DFT results

| formula | symmetry | case | functional | remark | result | measured |
|---|---|---|---|---|---|---|
| trigonal Cr3NbHf2N6 | P3m1, no. 156 | 10 GPa | SevenNet-0 (machine-learned potential) | - | atomic volume 9.9 A^3/atom | - |
| orthorhombic aluminum niobate | P21212, no. 18 | - | SevenNet-l3i5 (machine-learned potential) | - | frequency of the lowest Γ-point optical mode (negative values denote imaginary frequencies) 92.29 1/cm | - |
| chalcopyrite copper indium sulfide | I-42d, no. 122 | 6 GPa | WC | - | calculated energy gap 0.21 eV | CuInS2 (I-42d) at ambient pressure: band gap 1.53 eV (bulk) |
| hexagonal ReRu3 | P63/mmc, no. 194 | - | DFT (r2SCAN) | doubtful | density of states N(E) averaged over approximately EF ± 0.2 eV 0.632 states/eV per atom | - |